| compound | space group | system | functional | result |
|---|---|---|---|---|
| Pt2CdCu | P4mm | on the lattice of Pt2AuCu | HSE06 | DOS within ~0.2 eV of E<sub>F</sub> 0.327 states/eV per atom; mean magnitude of the group velocity on the Fermi surface 9.867 10⁵ m/s |
| LaCuNiGe<sub>2</sub> | I-4m2 | - | MVS | DOS within ~0.2 eV of E<sub>F</sub> 0.443 states/eV per atom |
| BaZnAuGa<sub>2</sub> | Imm2 | - | r²SCAN+SOC | DOS within ~0.2 eV of E<sub>F</sub> 0.432 states/eV per atom |
| Zr<sub>2</sub>AuAg | Pmmm | on the lattice of Zr2AuZn | HSE06 | DOS within ~0.2 eV of E<sub>F</sub> 0.689 states/eV per atom; mean magnitude of the group velocity on the Fermi surface 6.092 10⁵ m/s |